SrFeOS (P21/m) | DFT (r2SCAN) | hole effective mass along b: 2.9 m0 | hole band mass in a direction inclined at 6° to [001]: 43 m0
AgZnF6 (P-31c) | DFT (r2SCAN) | average Ag Bader charge: 1.79 e | average Zn Bader charge: 1.63 e | average F Bader charge: -0.57 e
KCu3P3O8F6 (C2/c, #15) | r²SCAN shifted to the HSE06 gap | refractive index n (λ → ∞): 1.53 | electronic dielectric constant: 2.35 | refractive index at 589 nm: 1.55 | birefringence Δn at long wavelengths: 0.017 | Δn(589 nm): 0.017 | constringence: 51
CoIr3 (Pmmm, #47) | DFT (r2SCAN) | 11 component of the elastic stiffness tensor in Voigt notation: 644 GPa | 12 component of the elastic stiffness tensor in Voigt notation: 203 GPa | 13 component of the elastic stiffness tensor in Voigt notation: 135 GPa | 22 component of the elastic stiffness tensor in Voigt notation: 501 GPa | 23 component of the elastic stiffness tensor in Voigt notation: 227 GPa | 33 component of the elastic stiffness tensor in Voigt notation: 611 GPa
Pt3Si (C2/m) | DFT (r2SCAN) | N_5d(EF) of Pt in states/(eV·Pt atom): 0.15 | N_3p(EF) of Si in states/(eV·Si atom): 0.098
In12GaSn3 (P4/mmm, #123) | DFT (r2SCAN) | occupation n_4p per Ga atom: 1.7 | centroid of the occupied Ga 4p PDOS (EF = 0): -3.39 eV | occupation n_5s per Sn atom: 1.6 | centroid of the occupied Sn 5s PDOS (EF = 0): -6.53 eV | occupation n_5p per Sn atom: 2.3 | centroid of the occupied Sn 5p PDOS (EF = 0): -3.01 eV
Mg3Ni20P6 (Fm-3m) | DFT (r2SCAN) | mean Bader basin volume V_Bader of Mg: 5.4 Å3 | mean Bader basin volume V_Bader of Ni: 12.2 Å3 | mean Bader basin volume V_Bader of P: 12.2 Å3
Y4Zr2Sn3N3 (C2/c, #15) | DFT (r2SCAN) | occupation n_5p per Sn atom: 2.8 | centroid of the occupied Sn 5p PDOS (EF = 0): -2.70 eV | occupation n_2p per N atom: 4.1 | centroid of the occupied N 2p PDOS (EF = 0): -4.39 eV
RbZn2NpCl8 (R-3) | r²SCAN+rVV10 | E_hull: 55 meV per atom | cohesive energy: 3.54 eV/atom | crystal density: 3.77 g/cm^3 | formation energy with SOC: -1.884 eV/atom
CsNaNbOF5 (Pbcn, #60) | r²SCAN shifted to the HSE06 gap | refractive index n (λ → ∞): 1.55 | electronic dielectric constant: 2.40 | refractive index at 589 nm: 1.56 | birefringence Δn at long wavelengths: 0.091 | Δn(589 nm): 0.098 | constringence: 55
AgC2S2O6F6 (P-1, #2) | r²SCAN+rVV10 | 45 component of the elastic stiffness tensor in Voigt notation: 2.1 GPa | 46 component of the elastic stiffness tensor in Voigt notation: -2.1 GPa | 56 component of the elastic stiffness tensor in Voigt notation: -0.8 GPa
FeCo4Ga5 (P4/mmm, #123) | DFT (r2SCAN) | bulk modulus B0: 162 GPa
Rb2U3MoO12 (C2/m, #12) | r²SCAN+U shifted to the HSE06 gap | refractive index n (λ → ∞): 2.18 | electronic dielectric constant: 4.74 | refractive index at 589 nm: 2.40 | birefringence Δn at long wavelengths: 0.109 | Δn(589 nm): 0.431 | direct absorption edge (α = 1 μm⁻¹): 1.70 eV
KBaLaF6 (P-6, #174) | hybrid DFT (HSE06) | calculated energy gap: 9.09 eV
LaNiZn2Al (Imm2, #44) | DFT (r2SCAN) | intraband plasma frequency: 5.02 eV | Fermi velocity vF (rms): 4.92 ×10⁵ m/s | ρ0 × λ: 10.2 ×10⁻¹⁶ Ω m² | lowest Drude plasma frequency: 3.96 eV | maximum plasma frequency: 5.95 eV | ρλ product along the best axis: 7.46 ×10⁻¹⁶ Ω m²
C26H32N4O8Zn (P-1, #2) | r²SCAN+rVV10 | volume: 8.6 Å3/atom